DFT results

The (010) surface of Ga2AlB2P5 [Cm] (7.1 Å film) was studied in HSE06, where its calculated smallest direct gap equals 1.756 eV.

A (11-20)-oriented surface of AlBNP [P3m1] (4.7 Å film) was studied in WC, where its calculated smallest direct gap equals 1.524 eV.